Simulation summary

With r²SCAN+rVV10, we obtain for a C atom (in C5O5W; bonded to O and W, and to 3 Ru of the surface) of the adsorbed product of the step W(CO)6 → W(CO)5* + CO* on clean (0001) surface of ruthenium (adsorption density 0.99 nm⁻²) (remark: the product may have lower forms) a d(C–O) of 1.23 Å, a d(C–W) of 2.20 Å, a min. C-Ru bond length (to surface) of 2.05 Å, a distance from C to the farthest surface Ru atom bonded to it of 2.58 Å and a height z (z = 0 at the top heavy atom of the adsorbate-free surface) of 1.7 Å.
With HSE06-D3(BJ)//r²SCAN+rVV10, we obtain for the reaction O-AlMeCl* + H2 → O-AlHCl* + CH4 (co-reactant's ligand exchange; following O-H* + AlMe2Cl → O-AlMeCl* + CH4; the grafted Al is bonded to one O and one OH of the surface) on hydroxylated α-cristobalite SiO2(101) (single silanols, 4.9 OH/nm²) (periodic cell with a 1.63 nm² cross section) a lowest unoccupied energy level of the product slab with respect to vacuum, without any gaseous by-product of -1.64 eV.
With DFT (r2SCAN), we obtain for Be substituting for Al adjacent to Hf substituting for Al (Be_Al–Hf_Al) in 2H-aluminum nitride (lowest-energy configuration for each charge state) (remark: not checked against measurements) a minimum principal component of the elastic dipole tensor, charge state -1, Fermi level at the valence band maximum (positive for expansion) of -2.2 eV, a middle eigenvalue of the elastic dipole tensor, charge state -1, EF at the valence band maximum (positive for lattice expansion) of 10.9 eV and a most positive principal value of the elastic dipole tensor for charge state -1, Fermi level pinned at the VBM (positive for an expansive defect) of 12.3 eV.
Calculations on an O atom (bonded to 2 Ga and 1 Zn; to 3 Ga and 1 Zn without the defect; 3.97 Å from the defect) at an O vacancy (charge 0; the missing O was bonded to 3 Ga; nearest metals Ga at 1.5 Å, Ga at 1.7 Å, Ga at 2.4 Å, Ga at 3.1 Å and Ga at 3.4 Å) in Ga-Zn-O in the amorphous phase (Ga:Zn at. ratio 5:1) with DFT (r2SCAN) (remark: such values missed their lab check; a learned potential made the glass) yield an oxygen-17 quadrupolar coupling C_Q of 2.05 MHz and a quadrupole asymmetry parameter η of 0.53.
With hybrid DFT (HSE06), we obtain for an O vacancy near the interface of amorphous Al2O3 on β-Ga2O3(-201) (1.4 Å into the amorphous Al2O3 from interface 1, at a site bonded to 3 Al) (remark: one site in one model; this method missed its lab check) a one third of the trace of the 27Al hyperfine tensor A, atom with the most spin, charge state +1 of 472.4 MHz.
Calculations on the attack of OH⁻ in water that breaks the Si-Si bond (SiH2-SiH2) of cyclic SiH2(SiH2)4 (an a-Si cluster model) (microsolvated by 3 extra waters, 1 mol/L etchant, associative route) with ωB97M-V/SMD//B3LYP-D4 (remark: this method missed its lab check) yield an overall free-energy barrier ΔG‡ (25 °C, largest climb from the reactants or any earlier minimum) of 53.2 kJ mol⁻¹, a log10 of the Eyring rate constant per bond (s⁻¹) at 25 °C and 1 M etchant of 3.5 and a base-10 logarithm of the second-order rate constant per bond in L/(mol·s) from the Eyring equation at 25 °C and infinite dilution of 3.5.
Calculations on Re substituting for Hf (Re_Hf) in hafnium silicate [#141] with G0W0 from r²SCAN + r²SCAN relaxation energies (remark: spin-orbit coupling matters here, and is left out; less sure for a partly filled d or f shell; the host's gap may be too narrow; not converged with the cell's size; not checked against measurements) yield an E(+3/+2) - E_VBM of 1.17 eV.
With HSE06 ΔSCF on r²SCAN+rVV10 geometries, we obtain for a surface Hf atom (bonded to 5 O, and to O of the adsorbate; 0.8 Å below the adsorbate-free surface's top heavy atom) beside intact adsorbed H2O on pristine monoclinic HfO2(001) (adsorption density 0.95 nm⁻²) (remark: its lab check passed, but had no case like this; the surface is metastable, as it has a lower form; its calibration, in a metal, may not carry over; at best metastable, as a reacted form is lower; less sure for a transition metal in a compound) a Hf 4f7/2 binding energy (referenced to the vacuum level of the adsorbate-free surface, calibrated to one measured line) of 22.26 eV.